## non-crystalline In–Ga–Zn oxide with [In]:[Ga]:[Zn] = 3:2:1, O atom (bonded to 1 In, 1 Ga and 1 Zn at 1.82 to 2.05 Å), undefected host, quenched structure no. 6
r²SCAN results
remark: such values missed their lab check; a learned potential made the glass
nuclear quadrupole coupling constant C_Q of ¹⁷O: 3.20 MHz
asymmetry η$_{Q}$ of the quadrupole coupling tensor: 0.50

## amorphous oxide of In and Ga in the atomic ratio 3:1, O atom (bonded to 3 In at 2.05 to 2.15 Å), undefected host, quenched structure no. 7
HSE06 on r²SCAN geometries results
remark: such values missed their lab check; a learned potential made the glass
nuclear quadrupole coupling constant C_Q of ¹⁷O: 4.62 MHz

## amorphous oxide of In and Ga in the atomic ratio 1:5, O atom (bonded to 2 In and 2 Ga at 1.90 to 2.27 Å), undefected host, quenched structure no. 6
HSE06 on r²SCAN geometries results
remark: such values missed their lab check; a learned potential made the glass
nuclear quadrupole coupling constant C_Q of ¹⁷O: -3.94 MHz

## amorphous oxide of Ga and Zn in the atomic ratio 1:2, O atom (bonded to 1 Ga and 2 Zn; 3.19 Å from the defect) at an O vacancy holding two H (charge +2; as one H on metal and a hydroxyl; the missing O was bonded to 1 Ga and 3 Zn; nearest metals Ga at 1.7 Å, Zn at 2.1 Å, Zn at 2.3 Å, Zn at 2.9 Å and Ga at 3.4 Å)
r²SCAN results
remark: such values missed their lab check; a learned potential made the glass
nuclear quadrupole coupling constant C_Q of ¹⁷O: 6.37 MHz
asymmetry η$_{Q}$ of the quadrupole coupling tensor: 0.25